Na2InSbIBr5 (P1) by r2SCAN meta-GGA => lowest optical phonon frequency at Γ (imaginary shown as negative) 29.01 cm⁻¹, average ε∞ 4.532, long-wavelength index of refraction (isotropic average) 2.129
TiPdAs (P-62m) by GGA-PBEsol => volume per atom 15.3 Å3/atom
TiAgGa (P4/nmm) by r2SCAN meta-GGA => volume per atom 16.4 Å3/atom
SrCuSi (I4_1md) by GGA-PBEsol (remark: without LO-TO splitting) => highest-frequency Γ mode without LO–TO splitting 280 cm⁻¹
Ca3Y2ScPt6 (C2) by HSE06 hybrid DFT => density of states within about 0.4 eV of the Fermi energy 0.373 states/eV per atom, energy of mixing ΔE_mix (reference states: CaYPt2 and CaScPt2, both in space group Amm2) 3.465 meV per atom
V4C2SSe (P-6m2), on the lattice of Ti4C2SSe by GGA-PBEsol => calculated E_gap 0.00 eV
Sr3InO (Pm-3m), on the lattice of Ba3InO by SevenNet-0 (machine-learned potential) => lowest optical phonon frequency at Γ (imaginary shown as negative) -82.36 cm⁻¹
Zr4TiZn (P4/mmm) by DFT-LDA => formation energy from the elements -0.07 eV/atom